DFT results

zinc-blende ZnSe (space group F-43m), Ge on the Se site; HSE06; emission width at 300 K (hole capture at charge -1) 0.36 eV
ferroelectric LiTaO3, Ru on the Li site; HSE06; emission width at 300 K (electron capture at charge +3) 0.68 eV
2H-MoS2 (space group P63/mmc), Au on the Mo site; HSE06; emission width at 300 K (electron capture at charge 0) 0.16 eV
alpha-Si3N4, Hf on the Si site, substitutional on Wyckoff letter c (multiplicity 6), nitrogen coordination number 4, mean neighbour distance 1.74 Å; HSE06; emission width at 300 K (hole capture at charge -1) 0.72 eV
HfZrO4 (space group Cmmm), interstitial Al; DD-RSH-CAM (remark: a lower state may be missing; this method missed its lab check on levels); emission width at 300 K (hole capture at charge +2) 0.69 eV
B-Ta2O5, Mo on the Ta site; HSE06; emission width at 300 K (hole capture at charge 0) 0.73 eV
alpha-quartz GeO2, Al on the Ge site; HSE06 (remark: not checked against measurements); emission width at 300 K (electron capture at charge 0) 0.75 eV
rutile TiO2 (space group P42/mnm), H on O's site; DD-RSH-CAM (remark: this method missed its lab check on levels); emission width at 300 K (hole capture at charge 0) 0.77 eV
bixbyite In2O3, Bi on the In site, Wyckoff position 24d, coordinated by 6 O at an average distance of 2.19 Å; HSE06 (remark: a charge may not be stable); emission width at 300 K (hole capture at charge +1) 0.63 eV
zinc-blende GaAs (space group F-43m), interstitial Ti; DD-RSH-CAM (remark: a lower state may be missing; this method missed its lab check on levels); emission width at 300 K (electron capture at charge +2) 0.18 eV
In4AsP3 (space group P-43m), N interstitial defect, alloy with an ordered atomic arrangement; HSE06 (remark: a lower state may be missing; this method missed its lab check on levels); emission width at 300 K (electron capture at charge +1) 0.30 eV
C (space group Fd-3m), Cl interstitial defect; HSE06 (remark: a lower state may be missing; this method missed its lab check on levels); emission width at 300 K (hole capture at charge -1) 0.35 eV
wurtzite GaN, Cu interstitial defect; DD-RSH-CAM (remark: not converged with the cell's size; a lower state may be missing; this method missed its lab check on levels); emission width at 300 K (electron capture at charge +2) 0.57 eV
zircon-type HfSiO4, Mo interstitial defect; DD-RSH-CAM (remark: a lower state may be missing; this method missed its lab check on levels); emission width at 300 K (electron capture at charge +3) 0.72 eV
wurtzite AlN (space group P63mc), interstitial Cr; HSE06 (remark: a lower state may be missing; this method missed its lab check on levels); emission width at 300 K (hole capture at charge +1) 0.60 eV
wurtzite CdS, C on the Cd site; HSE06; emission width at 300 K (electron capture at charge +2) 0.38 eV
zinc-blende InP (space group F-43m), Si on P's site; HSE06 (remark: not checked against measurements); emission width at 300 K (electron capture at charge 0) 0.24 eV
ScAl7N8 (space group Cm), Co on the Al site, ordered compound, not a random alloy, Wyckoff site 2a, 4 × N at d_avg = 1.91 Å; DD-RSH-CAM (remark: this method missed its lab check on levels); emission width at 300 K (electron capture at charge 0) 0.63 eV
tungstenite (WS2) (space group P63/mmc), Ni interstitial defect; HSE06 (remark: a lower state may be missing; this method missed its lab check on levels); emission width at 300 K (electron capture at charge +1) 0.23 eV
YAl3N4 (space group Cm), Ti on the Al site, ordered compound, not a random alloy, Wyckoff site 2a, 4 × N at d_avg = 1.95 Å; DD-RSH-CAM (remark: this method missed its lab check on levels); emission width at 300 K (hole capture at charge 0) 0.67 eV
β-Ga2O3 (space group C2/m), interstitial Ag; HSE06 (remark: a lower state may be missing; this method missed its lab check on levels); emission width at 300 K (electron capture at charge +2) 0.63 eV
zinc-blende BAs, Cr on the B site; HSE06 (remark: this method missed its lab check on levels); emission width at 300 K (hole capture at charge -1) 0.20 eV
cubic Y2O3 (space group Ia-3), Ti on the Y site, lattice site of multiplicity 8 and Wyckoff letter a, bonded to 6 O, bond lengths averaging 2.28 Å; HSE06 (remark: this method missed its lab check on levels); emission width at 300 K (hole capture at charge 0) 0.72 eV
cubic Sc2O3 (space group Ia-3), Zr on Sc's site, on the 8a site with 6 O neighbours at a mean 2.12 Å; HSE06 (remark: a charge may not be stable; this method missed its lab check on levels); emission width at 300 K (hole capture at charge 0) 0.68 eV